According to PBEsol, Ba4Mg2BiAsSb2 in Pm has a volume per atom of 35.4 Å³/atom.
According to r²SCAN, Zn3Pb3Se5Te in P3m1 has an enthalpy of formation of -0.56 eV per atom.
At the r²SCAN level, Ni3ZnSi2 in P6/mmm shows a phonon-limited basal-plane resistivity at room temperature of 40.11 μΩ-cm, a phonon contribution to the c-axis resistivity at room temperature of 6.888 μΩ-cm, an electron-phonon interaction constant lambda of 0.314 and an average distance an electron travels between collisions at room temperature of 7.348 nm.
According to vdW-DF, lutetium(III) telluride in P21/m has a calculated electronic band gap of 1.03 eV.